Computed values

* 4H-silicon carbide, substitutional Li impurity at the C site (Li_C), 4H, C(k) site, q = +1, off-center Li (vacancy-interstitial-like), no phonon-carrier scattering, n_def = 1×10²⁰ cm⁻³, orientational average: r2SCAN + T-matrix and Boltzmann transport (remark: this method missed its lab check on dopants that give free carriers; the defect's scattering is probably a little low) lattice thermal conductivity at 300 K with a boundary scattering length of 20 nm 21.5 W/(m K), lattice thermal conductivity at 300 K with a boundary scattering length of 100 nm 39.7 W/(m K), lattice thermal conductivity at 300 K with a boundary scattering length of 1000 nm 63.7 W/(m K)